Simulation summary

Compound	Symmetry	Functional	K0 [GPa]
Pt5Cd	C2/m	MACE-MPA-0 (machine-learned potential)	209
Ta2WB4	Immm	SevenNet-l3i5 (machine-learned potential)	294
NaAlS₂	No. 164	PET-OMat-S (machine-learned potential)	58
YHfCu₄	No. 123	PET-OMAD-S (machine-learned potential)	110
Ti₄GeC₂S	No. 187	PET-OMat-S (machine-learned potential)	162
LiScTe₂	No. 164	DFT (LDA)	42
GaAl₂N₂P	No. 4	PET-OMAD-S (machine-learned potential)	143
LaAuAl	No. 189	SevenNet-0 (machine-learned potential)	74
Ta₂VCrCo₂	No. 12	DFT (PBEsol)	254
In2Al2NSb3	P3m1	DFT (PBEsol)	55
CsKZrF₆	No. 149	PET-MAD-S 1.6 (machine-learned potential)	17
Nb₂VZn	No. 123	DFT (PBEsol)	172